Calculated properties

crystal	space group	system	theory	remark	reciprocal of the direction-averaged inverse hole effective mass [mₑ]
Na2HfF6	Immm, #71	-	r²SCAN+SOC	doubtful	4.033
La2OS2	P4/nmm, #129	-	TASK	-	1.373
Y3Cu3SeS5	P31m, #157	-	GGA-PBEsol	-	0.401
ZrTiGe2O8	I-4, #82	under biaxial strain of -1.2% in the (001) plane	optB86b-vdW	doubtful	1.607